DFT results

With PBEsol, we obtain for AgAlSiTe3Se in P1 an enthalpy of formation of -0.26 eV/atom.